compound & space group & system & theory & remark & result \\
\hline
tetragonal V3P & I-4 & - & DFT (r2SCAN) & - & E_form -0.72 eV/atom \\
tetragonal Pd4Au3Al(100) surface & I4/mmm & film thickness 4.1 Å & DFT (r2SCAN) & doubtful & electronic density of states near the Fermi level (within about 0.2 eV) 0.252 states/eV per atom \\
monoclinic Pt2Au3Ag2(001) surface & C2/m & film thickness 17.0 Å & r2SCAN+SOC & - & work function 4.88 eV \\
monoclinic TaPt3Ni(001) surface & C2/c & film thickness 8.9 Å & SOGGA & doubtful: it includes the strain energy of another functional's geometry & surface energy γ 2.42 J/m2 \\
trigonal RuIr2Si2 & P-3m1 & Ir-site Au, site fraction 1/12 & hybrid DFT (HSE06) & - & substitutional energy 0.93 eV \\
monoclinic Ni2ZnSnPb3 & Cm & - & hybrid DFT (HSE06) & - & atomic volume 21.3 Å³ per atom \\
monoclinic ScHf5N6 & C2/m & neutral Hf vacancy (site 3 of 3), simulation box of 36 atoms & DFT (LDA) & - & electronic density of states near the Fermi level (within about 0.4 eV) 0.217 states/eV per atom \\
tetragonal MoIr5Al4 & P4/mmm & neutral Ir vacancy (site 3 of 3), simulation box of 40 atoms & DFT (r2SCAN) & - & mean outward NN displacement Δr around the defect -0.040 angstrom; largest displacement of a host atom 0.128 angstrom \\
KCuO2 & - & (100) slab, about 9 Å thick, with sodium in place of the outermost potassium & hybrid DFT (HSE06) & - & ionization potential 5.88 eV \\
LaCoNiAs2 & - & (100) slab, about 8 Å thick, with neodymium in place of the outermost lanthanum & DFT (PBEsol) & - & calculated E_gap 0.00 eV \\
orthorhombic NbCrCo & Amm2 & neutral Nb-on-Co antisite defect (next to 4 Co, 2 Cr and 6 Nb), simulation box of 36 atoms & SCAN+rVV10 & - & electronic density of states near the Fermi level (within about 0.4 eV) 1.133 states/eV per atom \\
monoclinic Zr5C4O & C2/m & C-site N (site 1 of 2), site fraction 1/12 & DFT (r2SCAN) & - & electronic density of states near the Fermi level (within about 0.4 eV) 0.287 states/eV per atom \\
tetragonal FePd2Ni5(100) surface & I4/mmm & film thickness 5.5 Å & DFT (PBEsol) & - & surface energy γ 2.34 J/m2 \\
LaAg2Al2 & P4/nmm & neutral Ag vacancy (5-fold site), 40-atom cell & DFT (PBEsol) & - & electronic density of states near the Fermi level (within about 0.4 eV) 0.611 states/eV per atom \\
cubic TaCoNiAl(110) surface & F-43m & film thickness 6.3 Å & DFT (r2SCAN) & - & work function 4.53 eV \\
Ba8Au2P & C2/m & (001) surface, 14.8 Å film & r2SCAN+D3(BJ)-ATM & - & electronic density of states near the Fermi level (within about 0.2 eV) 1.125 states/eV per atom \\
orthorhombic IOF3 & P2_12_12_1 & I-site Sn, 12.5% Sn doping & r2SCAN+D3(BJ) & - & lattice parameter a 5.067 angstrom; unit-cell edge length b 5.617 angstrom; cell length c 10.64 angstrom; average of the 4 shortest interatomic distances from the doping site 1.967 angstrom; change in cell volume per atom -1.095 % \\
Ti7C2N5 & R-3m & P substituting for N (site 3 of 3), 20% P & HSE12 & - & electronic density of states near the Fermi level (within about 0.4 eV) 0.271 states/eV per atom \\
tetragonal YNi4Sb2(100) surface & P4_2/mnm & film thickness 7.4 Å & HISS+SOC & doubtful: it includes the strain energy of another functional's geometry & surface energy γ 1.43 J/m2 \\
Cu4Hf2Se5S & Pm & - & DFT (r2SCAN) & - & atomic volume 21.0 Å³ per atom \\
orthorhombic Pd2PtSn2(100) surface & Cmc2_1 & film thickness 4.3 Å & DFT (r2SCAN) & - & work function 4.60 eV \\
orthorhombic CaPtSi & Pnma & - & DFT (r2SCAN) & - & calculated E_gap 0.00 eV \\
orthorhombic WMo5Ir4Pt2 & Pmm2 & neutral W-on-Pt antisite defect (site 1 of 2), simulation box of 48 atoms & hybrid DFT (HSE06) & - & electronic density of states near the Fermi level (within about 0.4 eV) 0.525 states/eV per atom \\
orthorhombic Sr2IrAuIn4(010) surface & Amm2 & film thickness 11.2 Å & DFT (r2SCAN) & - & electronic density of states near the Fermi level (within about 0.2 eV) 0.615 states/eV per atom \\